Simulation summary

monoclinic CuAuF6 (P2_1/c, #14) by r²SCAN shifted to the HSE06 gap → index of refraction for b-polarized light (589 nm) 1.79, RI at 589 nm (close to the ab-plane normal) 1.73, real part of the refractive index at 589 nm with the electric field 10° off the a axis 1.77
monoclinic C13H16S5 (P2_1, #4) by r²SCAN+rVV10 shifted to the HSE06 gap → RI at 589 nm (31° from the c axis) 1.75, real part of the refractive index at 589 nm with the electric field 15° off the a axis 2.04, index of refraction for b-polarized light (589 nm) 2.25
monoclinic Li2MnAlS4 (P2/m, #10) by r²SCAN shifted to the HSE06 gap → real part of the refractive index at 589 nm with the electric field 19° off the a axis 2.04, index of refraction for b-polarized light (589 nm) 2.78, RI at 589 nm (39° from the c axis) 2.81
triclinic C4H14Br4N2Pb (P-1, #2) by r²SCAN shifted to the HSE06 gap + spin-orbit coupling → RI at 589 nm (close to the ab-plane normal) 1.95, real part of the refractive index at 589 nm with the electric field 30° off the a axis 2.02, principal refractive index at 589 nm (30° from b) 2.03
rhombohedral Na3EuF6 (R-3, #148) by r²SCAN shifted to the HSE06 gap → real part of the refractive index at 589 nm with the electric field perpendicular to c 1.34, RI at 589 nm (along c) 1.37
triclinic C20H22Ag2F12O4S4 (P-1, #2) by r²SCAN+rVV10 shifted to the HSE06 gap → real part of the refractive index at 589 nm with the electric field 41° off the a axis 1.64, RI at 589 nm (11° from the c axis) 1.71, principal refractive index at 589 nm (25° from b) 1.79
monoclinic magnesium manganite (MgMn2O4) (Cc, #9) by r²SCAN+U shifted to the HSE06 gap → n(589 nm) nearly ⊥ bc 2.20, index of refraction for b-polarized light (589 nm) 2.39, RI at 589 nm (6° from the c axis) 2.42
orthorhombic CsRbInBr3 (Cmmm, #65) by r²SCAN+rVV10 shifted to the HSE06 gap → refractive index along the a axis at 589 nm 2.17, index of refraction for b-polarized light (589 nm) 2.01, RI at 589 nm (along c) 1.91